DFT results

We ran r2SCAN+rVV10 on a neutral sulfur-site vacancy (site 2 of 4) in monoclinic MnS2 (space group Pm) (periodic cell with 24 atoms) (remark: doubtful: a label or description may not fit the structure that was computed) and found that its net spin moment of the cell is 0.082 μB and its largest spin moment on one atom is 3.333 μB. We ran DFT-r2SCAN on an indium atom occupying a germanium lattice site (next to 1 C) in triclinic Ge2Si3C5 (space group P1) (on 1 of 8 sublattice sites) and found that its density of states within about 0.4 eV of the Fermi level is 0.090 states/eV per atom. When a copper atom occupying a silver lattice site (10-fold site) in orthorhombic Ba5Ag3 (space group Fmmm) (on 1 of 12 sublattice sites) is calculated with DFT-PBEsol, the lattice constant a is 12.20 Å, the lattice constant b is 12.20 Å, the lattice constant c is 16.39 Å, the mean distance from the doped site to its 10 nearest neighbours is 3.717 Å and the change in volume per atom is -0.593 %. When a neutral S vacancy (site 3 of 8) in Cd3ZnS4 (space group Pm) (32-atom cell) is calculated with CAM-B3LYP, the theoretical widest gap near the Fermi level is 4.367 eV and the theoretical gap between filled and empty levels is 4.367 eV. We ran DFT-r2SCAN on a tetragonal HfTi2V2N5(110) slab (space group I4/mmm) (t_film = 8.5 Å) and found that its surface energy is 1.30 J/m². When a neutral hydrogen-site vacancy in cubic KSrRhH6 (space group F-43m) (36-site supercell, all Δμ = 0 relative to the elemental phases) is calculated with DFT-PBEsol, the defect formation energy is 1.51 eV. We ran BEEF-vdW on the (100) surface of Mg2Rh2Zn (space group P4/mbm) (12.9 Å film) and found that its theoretical band gap is 0.00 eV. When a neutral In vacancy (site 2 of 3) in CaAg6In6 (space group C2/m) (26-atom cell) is calculated with r2SCAN+SOC, the density of states within about 0.4 eV of the Fermi level is 0.344 states/eV per atom.